Simulation summary

crystal, space group, method, average electron effective mass [m_e], measured
Rb3La3NpSe8, "R-3m, rhombohedral", r²SCAN+rVV10, 5.40, -
RbTl2GeS3, C2/m, r²SCAN+rVV10, 0.75, -
RbPbMnBr5, "C2/c, monoclinic", r²SCAN+U+rVV10, 1.90, -
Bi3CrSe6, "P21/m, monoclinic", r²SCAN+rVV10, 0.69, -
paraelectric Sn2P2S6, -, r2SCAN meta-GGA, 0.60, -
Rb3Np2PuS6, C2/m, r²SCAN+rVV10, 4.20, -
RaH2, "P63/mmc, hexagonal", r2SCAN meta-GGA, 0.36, -
KSrAsCl6, "P312, trigonal", r²SCAN+rVV10, 1.80, -
LaMg2MnN4, "Pmn21, orthorhombic", r2SCAN meta-GGA, 2.10, -
Tl2CdSnCl6, R-3, r²SCAN+rVV10, 0.46, -
cinnabar-type HgSe, -, r²SCAN+rVV10, 0.49, HgSe (F-43m): electron mass 0.03 m_e (density-of-states)
BaLaPuO6, "P-31c, trigonal", r2SCAN meta-GGA, 17.00, -